compound & space group & theory & remark & excess enthalpy over a mechanical mixture of C2/c AuAlS$_{2}$ and C2/c AuAlSe$_{2}$ [meV/atom] \\
\hline
Au2Al2SeS3 & P1 & r2SCAN+rVV10 & doubtful: it includes the strain energy of another functional's geometry & 8.761 \\